{"compound": "Y2RuZn", "space_group": "P4/mmm", "system": "99Ru Mössbauer spectrum", "method": "DFT-r2SCAN", "isomer shift against Ru metal (Ru) [mm/s]": -0.10, "quadrupole coupling (Ru) [mm/s]": 0.28, "field gradient Vzz (Ru) [×10²¹ V/m²]": 3.55, "field gradient's asymmetry (Ru)": 0.00}
{"compound": "C₁₁H₁₃NO₄", "space_group": "P1̄", "method": "r2SCAN+rVV10", "hole mass (at 8° from [101]) [m_e]": 2.6, "hole mass (at 24° from a) [m_e]": 5.8, "hole mass (at 9° from the normal to the ac plane) [m_e]": 23}
{"compound": "CuNi₉V₂", "space_group": "P4/mmm", "method": "DFT-r2SCAN", "colour CIELAB (L*)": 87, "colour CIELAB (a*)": -1, "colour CIELAB (b*)": 1, "colour CIELAB (C*)": 2}
{"compound": "MgRu4Sn3", "space_group": "I4/mmm", "method": "DFT-HSE06", "calculated band gap [eV]": 0.00}
{"compound": "Mg₃Sc", "space_group": "Pm3̄m", "method": "DFT-r2SCAN", "interband ε2 (3 eV)": 14, "interband ε2 (5 eV)": 4.8}
{"compound": "CePuVN4", "space_group": "P-1", "method": "DFT-r2SCAN", "sizes of spin moments (with spin-orbit coupling, Ce) [μB]": 0.29, "sizes of spin moments (with spin-orbit coupling, V) [μB]": 0.14, "net spin moment (with spin-orbit coupling) [μB per formula unit]": 4.62}
{"compound": "AlIn₂N₃", "space_group": "Cmc2₁", "method": "DFT-r2SCAN", "field gradient Vzz (In) [×10²¹ V/m²]": 2.44, "field gradient's asymmetry (In)": 0.05, "quadrupole coupling size (In) [MHz]": 45.6, "highest NQR line (In) [MHz]": 7.60, "field gradient Vzz (Al) [×10²¹ V/m²]": 0.166, "field gradient's asymmetry (Al)": 0.33}
{"compound": "CeAl(BO3)2", "space_group": "R-3", "method": "r2SCAN+U", "electron mass (in the ab plane) [m_e]": 7.7, "electron mass (along c) [m_e]": 5.4}
{"compound": "NiPt₃", "space_group": "R3̄m", "method": "DFT-r2SCAN", "reflectance (450 nm) [%]": 67, "reflectance (550 nm) [%]": 69, "reflectance (633 nm) [%]": 72, "reflectance (650 nm) [%]": 73}
{"compound": "Ta2Ir2SnSi", "space_group": "Pm", "method": "DFT-r2SCAN", "energy of formation [eV per atom]": -0.70}
{"compound": "Rb₃Te₆TlU₂", "space_group": "C2/m", "method": "r2SCAN+rVV10", "nearest neighbours (U–Te) [Å]": 2.92, "nearest neighbours (Tl–Te) [Å]": 3.38, "nearest neighbours (Rb–Te) [Å]": 3.52}
{"compound": "MoPdTa₆", "space_group": "I4/mmm", "method": "DFT-r2SCAN", "field gradient Vzz (Mo) [×10²¹ V/m²]": -16.2, "field gradient's asymmetry (Mo)": 0.00, "quadrupole coupling size (Mo) [MHz]": 8.63, "highest NQR line (Mo) [MHz]": 2.59, "field gradient Vzz (Pd) [×10²¹ V/m²]": -2.18, "field gradient's asymmetry (Pd)": 0.00}
{"compound": "Ac₂LiRbS₄", "space_group": "Cmcm", "method": "r2SCAN + spin-orbit coupling", "r2SCAN gap with the coupling [eV]": 2.57}
{"compound": "Dy₂(SO₃)₂(SO₄)·2H₂O", "space_group": "C2/c", "method": "DFT-r2SCAN", "energy of formation [eV per atom]": -1.98}
{"compound": "Ba₂LaMnSe₅", "space_group": "Cmc2₁", "method": "r2SCAN+rVV10", "energy of formation [eV per atom]": -1.90}
{"compound": "Rb3NpBr6", "space_group": "P21/c", "method": "r2SCAN+U", "energy of formation [eV per atom]": -2.01}
{"compound": "Ag₂Cs₃HO₁₄P₄", "space_group": "P1̄", "method": "DFT-r2SCAN", "energy above hull [meV/atom]": 7, "cohesive energy [eV/atom]": 4.63, "density [g/cm³]": 3.91}
{"compound": "Cs₃La₃O₈Pu", "space_group": "R3̄m", "method": "DFT-r2SCAN", "mean electron mass [electron masses]": 8.90}
{"compound": "C₁₁H₁₄N₄O₅", "space_group": "P1̄", "method": "r2SCAN+rVV10", "volume [Å³ per atom]": 8.4}
{"compound": "hexagonal Br₃La", "method": "r2SCAN + spin-orbit coupling", "valence spin splitting [meV]": 0.00, "valence spin splitting coefficient α [eV Å]": 0.00, "conduction spin splitting [meV]": 0.00, "conduction spin splitting coefficient α [eV Å]": 0.00}
{"compound": "NbTa₅", "space_group": "Cmmm", "method": "DFT-r2SCAN", "elastic constant (C11) [GPa]": 275, "elastic constant (C12) [GPa]": 160, "elastic constant (C13) [GPa]": 162, "elastic constant (C22) [GPa]": 283, "elastic constant (C23) [GPa]": 150, "elastic constant (C33) [GPa]": 283}
{"compound": "C₁₀H₁₀O₄", "space_group": "P1̄", "method": "r2SCAN+rVV10 shifted to the HSE06 gap", "refractive index at long wavelengths": 1.88, "electronic permittivity": 3.54, "refractive index at 589 nm": 2.07, "birefringence at long wavelengths": 0.421, "birefringence at 589 nm": 0.546, "onset of direct absorption at 1 per μm [eV]": 2.45}
{"compound": "Hf₂NZr", "space_group": "Cmmm", "method": "DFT-r2SCAN", "nearest neighbours (Hf–N) [Å]": 2.17, "nearest neighbours (Zr–N) [Å]": 2.43}
{"compound": "Ac₃CeCs₄S₈", "space_group": "R3̄m", "method": "r2SCAN+rVV10", "mean Bader basin volume (Cs) [Å³]": 38.7, "mean Bader basin volume (Ce) [Å³]": 21.4, "mean Bader basin volume (Ac) [Å³]": 25.3, "mean Bader basin volume (S) [Å³]": 36.1}